Calculated properties

Task: estimate the DFT (r2SCAN) result for a (10-14)-oriented ZnSn(BO3)2 surface (R-3).
Answer: surface energy per unit area 0.97 J m-2

Task: estimate the Boltzmann equation in r²SCAN result for HgBeSe2 (I-42d) (temperature: 300).
Answer: average lattice thermal conductivity at 300 K from the Boltzmann transport equation with r2SCAN 1.54 W/(m·K), worst-direction phonon thermal conductivity kph at 300 K (Boltzmann transport, r2SCAN) 1.43 W/(m·K), ratio of κL in the most conductive direction to that in the least conductive at 300 K (Boltzmann transport, r²SCAN) 1.12, average frequency-normalised phonon broadening at 300 K at the r2SCAN level 3.2 % and relative coherence contribution to the lattice thermal conductivity at 300 K (r2SCAN) 8.15 %

Task: estimate the MPB, on r²SCAN+rVV10 with the gap of HSE06 result for chalcopyrite CuGaTe2.
Answer: shortest wavelength with anomalous dispersion in a waveguide 1041 nm

Task: estimate the DFT (r2SCAN) result for Li2MgSnS4 (I-4).
Answer: aa component of the lattice thermal conductivity tensor at 300 K (BTE with r2SCAN force constants) 8.92 W/(m·K), lattice thermal cond. κ_latt ∥ b (T = 300 K, r2SCAN, Boltzmann eq.) 8.92 W/(m·K), c-axis lattice thermal conductivity at 300 K from the Boltzmann transport equation with r2SCAN 10.96 W/(m·K), phonon mean-free-path at a normalised accumulated thermal conductivity of 0.5 at 300 K (Peierls–Boltzmann equation, r²SCAN) 89.2 nm, mean κ_lat at 300 K with no phonon–isotope scattering (r2SCAN phonon BTE) 10.02 W/(m·K) and four-phonon contribution to the total scattering rate of heat-carrying phonons at 300 K (BTE, r2SCAN) 10.3 %

Q: What does r²SCAN+rVV10 give for a (100)-oriented monoclinic N2O4 surface?
A: The IP is 7.80 eV.

Q: What does DFT (r2SCAN) give for Ac2Hg5 (Cmcm)?
A: The total magnetic moment per atom is 0.00 μ_B/atom.

Q: What does at 0 K, r²SCAN give for In3PS3 (Cmc2_1)?
A: The largest linear electro-optic coefficient at constant strain is 5.13 pm/V, the n³r^S in the optimum orientation is 80.6 pm/V and the maximum clamped n³r/ε (ε along the applied field) is 6.73 pm/V.

Q: What does Boltzmann equation in r²SCAN give for TmOF (P2_1/c)?
A: The ratio of coherence conductivity κc to total lattice thermal conductivity κL at 300 K (BTE with the r2SCAN functional) is 3.43 %, the ratio of κL in the most conductive direction to that in the least conductive at 300 K (Boltzmann transport, r²SCAN) is 1.65, the worst-direction phonon thermal conductivity kph at 300 K (Boltzmann transport, r2SCAN) is 6.17 W/(m·K), the average relative linewidth ⟨Γ/ω⟩ at 300 K from the r2SCAN phonon Boltzmann equation is 1.80 % and the directionally averaged lattice contribution to the thermal conductivity at 300 K (DFT, r2SCAN) is 8.2 W/(m·K).